Computed values

Crystal & Space group & System & Functional & Remark & Result \\
\hline
ZnCdO$_2$ & R3m & - & HSE06 & - & calculated width of the largest electronic gap close to E$_F$ 1.307 eV; calculated HOMO-LUMO gap 1.307 eV \\
Sn$_2$Ge$_3$STe$_4$ & Cm & Ga substituting for Ge (Ga$_\text{Ge}$) (6-fold site), on 1 of 9 sublattice sites & LAK & doubtful: it includes the strain energy of another functional's geometry & substitutional energy -0.04 eV \\
CrMo$_2$VN$_4$ & P$\bar{6}$m2 & - & HSE06 & - & DOS within ~0.2 eV of E$_F$ 0.360 states/eV per atom \\
AuPd$_2$Pt & R$\bar{3}$m & (10$\bar{1}$0) surface, 8.0 Å slab & optB88-vdW & - & workfunction 5.53 eV \\
MgPbSSe & P2/m & neutral Mg-on-Pb antisite (next to 2 S and 4 Se), 32-atom cell, from the pure elements & PBEsol & - & energy of formation -1.48 eV \\
Ga$_2$Te$_5$ & I4/m & - & mTASK & - & average electron effective mass 0.23 m_e \\
La$_6$SiP$_2$Se$_3$ & C2/m & neutral H in an interstitial position (H$_\text{i}$), 36-atom supercell & HSEsol & - & DOS within ~0.4 eV of E$_F$ 0.283 states/eV per atom \\
InGeO$_3$ & P$\bar{3}$1m & - & r2SCAN & - & formation enthalpy -1.70 eV per atom \\
beta-Ge$_3$N$_4$ & P6$_3$/m & Sb substituting for N (Sb$_\text{N}$) (site 2 of 2), on 1 of 16 sublattice sites & mBJ & doubtful: the k-points may have missed a band edge, or a crossing of bands & calculated HOMO-LUMO gap 0.082 eV \\
W2TiSi2C5 & P3m1 & neutral W vacancy (site 1 of 2), 40-atom cell & PBEsol+DMFT & - & largest persistent d-electron local moment in the paramagnet 0.076 μB; largest instantaneous d-shell magnetic moment 1.468 μB \\
SnPb$_6$Te$_7$ & R$\bar{3}$ & Cl substituting for Te (Cl$_\text{Te}$) (next to 5 Pb and 1 Sn), on 1 of 14 sublattice sites & r2SCAN & - & unit-cell edge length a 12.16 Å; c 11.36 Å; doped-site bond distance d$_{avg}$, averaged over the 6 nearest neighbours 3.311 Å; relative change in volume per atom -0.116 % \\
SiGe$_3$S$_4$Se$_4$ & P1 & - & r2SCAN+D3(BJ) & - & average electron effective mass 0.93 m_e \\
Ga$_2$LaSiGe & P3m1 & - & r2SCAN & - & DOS within ~0.4 eV of E$_F$ 0.322 states/eV per atom; energy of mixing ΔE$_{mix}$ (reference states: LaGa$_2$Ge$_2$ and LaGa$_2$Si$_2$, both in space group P$\bar{3}$m1) -0.864 meV atom⁻¹ \\
Nb$_2$Cr$_2$C$_3$Si & P3m1 & - & PET-OMat-S (machine-learned potential) & - & compression modulus 209 GPa \\
V2Ru3Ir3 & P-6m2 & neutral Ru vacancy, 24-atom cell, from the pure elements & mBEEF & doubtful: it includes the strain energy of another functional's geometry & energy of formation 2.53 eV \\
Mo3Rh5 & Amm2 & neutral Mo vacancy (site 2 of 3), 32-atom cell & PBEsol & - & DOS within ~0.4 eV of E$_F$ 0.796 states/eV per atom \\
CuPtCo & I4mm & - & N12 & - & calculated E$_{gap}$ 0.00 eV \\
Mo$_2$Ti$_2$SSe$_7$ & P3m1 & - & HSE06+D3(BJ) & - & DOS within ~0.4 eV of E$_F$ 0.121 states/eV per atom \\
Au$_2$MgCa & P4/mmm & (110) surface, 4.8 Å slab & HISS+SOC & doubtful & DOS within ~0.2 eV of E$_F$ 0.533 states/eV per atom \\
FeMnS$_3$ & P2$_1$/m & - & r2SCAN & - & net spin moment 1.40 μB per atom \\
Cu$_2$Y$_3$ & Cmmm & (110) surface, 12.7 Å slab & LDA & doubtful: it includes the strain energy of another functional's geometry & γ$_{surf}$ 1.32 J/m² \\
HfZr2S6 & - & Sb substituting for Hf in a sheet, 1 in 4 & r2SCAN & - & ionization energy 6.25 eV \\
Pd$_4$ZrHf$_2$Si$_4$ & Immm & - & PBEsol & without LO-TO splitting & highest-frequency Γ mode without LO–TO splitting 418 1/cm \\
Sc5As4Se & Immm & - & LDA & - & DOS within ~0.4 eV of E$_F$ 0.241 states/eV per atom \\
RuMoNb$_2$ & P4/mmm & neutral Nb-on-Ru antisite (Nb$_\text{Ru}$), relative to the pure elements, supercell of 32 atoms & LDA & doubtful: it includes the strain energy of another functional's geometry & energy of formation 0.16 eV \\
Y3NbRu4 & P4/mmm & neutral Ru-on-Nb antisite, 32-atom cell, from the pure elements & HSE06 & doubtful: it includes the strain energy of another functional's geometry & energy of formation 3.17 eV \\
Sr4Pt2Cd6AlGa7 & I-42m & - & PBEsol & - & V/N 22.1 Å³ per atom \\
pyrite-type SnO$_2$ & Pa$\bar{3}$ & Mn substituting for Sn (Mn$_\text{Sn}$), on 1 of 16 sublattice sites & PBEsol & - & total magnetization of the cell 3 μB; maximum local spin moment 2.586 μB \\
AgCo$_2$Ru & P3m1 & (11$\bar{2}$0) surface, 6.6 Å slab & r2SCAN & - & net spin moment 1.23 μB per atom \\
1T-PtTe$_2$ & - & Ru substituting for Pt (Ru$_\text{Pt}$), on 1 of 9 sublattice sites & HSE06 & doubtful: it includes the strain energy of another functional's geometry & substitutional energy 0.19 eV \\
TaWMo$_2$P$_4$ & P3m1, trigonal & $\mathrm{Sb_{P}}$ center (next to 3 Mo and 3 Ta), on 1 of 16 sublattice sites & r2SCAN & - & DOS within ~0.4 eV of E$_F$ 0.397 states/eV per atom \\
Sn2Si7C & R3m & (11-20) surface, 3.8 Å film & PBEsol & - & DOS within ~0.2 eV of E$_F$ 0.346 states/eV per atom \\